Computed values

Calculations on Ni substituting for Cr in CrSr3N3 in P63/m, #176 (1 out of 4) with DFT (PBE) yield a lattice constant a of 7.758 Å, a c lattice constant of 5.276 Å, a mean dopant–neighbour distance over the 3 closest atoms of 1.885 Å and a change in cell volume per atom of -1.305 %.